Simulation summary

PBEsol on rescaled r²SCAN geometries predicts that a free-standing 1.1 nm thick (100) film of CoSi (P213) (20 atomic layers, both faces Co/Si-terminated and cut 1.32 Å above the next Co/Si layer, 300 K, current along the less conductive in-plane <100> axis) (remark: not checked against measurements; functionals differ widely on its moments) has a width-normalised Sharvin conductance G_Sh/W of 3.71 G₀/nm, a ballistic Landauer conductance per cross-sectional area G/A of 0.262 ×10¹⁵ S/m², a conductance per unit cross section relative to bulk in the ballistic limit of 3.47, a ratio of electrical conductivity to that of the bulk for a common constant relaxation time of 2.51 and a ratio of majority-spin to total ballistic conductance of 48 %. PBEsol + non-self-consistent spin-orbit coupling on rescaled r²SCAN geometries gives a freestanding 0.7 nm (10-10) film of Ru (No. 194) (6 atomic layers, both faces Ru-terminated and cut 0.78 Å above the next layer, 300 K, current along [0001]) (remark: not checked against measurements; functionals differ widely on its moments) a width-normalised ballistic conductance for a chemical potential shift of -0.2 eV of 11.5 G₀/nm, a width-normalised ballistic conductance for a chemical potential shift of -0.1 eV of 11.3 G₀/nm, a width-normalised ballistic conductance for a chemical potential shift of +0.1 eV of 10.0 G₀/nm and a width-normalised ballistic conductance for a chemical potential shift of +0.2 eV of 9.26 G₀/nm. r²SCAN predicts that a freestanding 1.12 nm (100) film of PtSi (No. 62) (16 atomic layers, both faces Si-terminated and cut 0.96 Å above the next Pt layer, 300 K, current along [001]) (remark: not checked against measurements) has a width-normalised ballistic conductance for a chemical potential shift of -0.2 eV of 3.88 G₀/nm, a width-normalised ballistic conductance for a chemical potential shift of -0.1 eV of 3.43 G₀/nm, a width-normalised ballistic conductance for a chemical potential shift of +0.1 eV of 4.27 G₀/nm and a width-normalised ballistic conductance for a chemical potential shift of +0.2 eV of 6.34 G₀/nm. r²SCAN predicts that a freestanding 0.5 nm (100) film of CuAl2 (No. 140) (5 atomic layers, both faces Al-terminated and cut 1.09 Å above the next Al layer, 300 K, current along [001]) (remark: not checked against measurements) has a width-normalised ballistic conductance for a chemical potential shift of -0.2 eV of 9.96 G₀/nm, a width-normalised ballistic conductance for a chemical potential shift of -0.1 eV of 9.50 G₀/nm, a width-normalised ballistic conductance for a chemical potential shift of +0.1 eV of 8.52 G₀/nm and a width-normalised ballistic conductance for a chemical potential shift of +0.2 eV of 7.83 G₀/nm. RPBE on rescaled r²SCAN geometries gives a freestanding 0.62 nm (111) film of NiSi2 (No. 225) (6 atomic layers, both faces Si-terminated and cut 0.78 Å above the next Ni layer, with 8 Cl atoms/nm² adsorbed in an ordered layer on the top face, 300 K, current along [10-1]) (remark: not checked against measurements) a width-normalised Sharvin conductance G_Sh/W of 5.43 G₀/nm, a ballistic Landauer conductance per cross-sectional area G/A of 0.666 ×10¹⁵ S/m², a conductance per unit cross section relative to bulk in the ballistic limit of 1.12 and a ratio of electrical conductivity to that of the bulk for a common constant relaxation time of 0.985. PBEsol + non-self-consistent spin-orbit coupling on rescaled r²SCAN geometries gives a freestanding 0.86 nm (0001) film of Os (No. 194) (4 atomic layers, 300 K, current along [11-20]) (remark: not checked against measurements) a width-normalised ballistic conductance for a chemical potential shift of -0.2 eV of 16.3 G₀/nm, a width-normalised ballistic conductance for a chemical potential shift of -0.1 eV of 15.9 G₀/nm, a width-normalised ballistic conductance for a chemical potential shift of +0.1 eV of 15.9 G₀/nm and a width-normalised ballistic conductance for a chemical potential shift of +0.2 eV of 15.8 G₀/nm. RPBE on rescaled PBEsol geometries gives a freestanding 0.2 nm (111) film of Co (No. 225) (1 atomic layer, 300 K, current along [1-21]) (remark: not checked against measurements) a width-normalised Sharvin conductance G_Sh/W of 7.70 G₀/nm, a ballistic Landauer conductance per cross-sectional area G/A of 2.91 ×10¹⁵ S/m², a conductance per unit cross section relative to bulk in the ballistic limit of 1.83, a ratio of electrical conductivity to that of the bulk for a common constant relaxation time of 2.02 and a ratio of majority-spin to total ballistic conductance of 20 %. RPBE on rescaled r²SCAN geometries predicts that a freestanding 3 nm (110) film of Ir (No. 225) (22 atomic layers, 300 K, current along [1-10]) (remark: not checked against measurements) has a width-normalised ballistic conductance for a chemical potential shift of -0.2 eV of 56.9 G₀/nm, a width-normalised ballistic conductance for a chemical potential shift of -0.1 eV of 57.7 G₀/nm, a width-normalised ballistic conductance for a chemical potential shift of +0.1 eV of 61.1 G₀/nm and a width-normalised ballistic conductance for a chemical potential shift of +0.2 eV of 62.4 G₀/nm.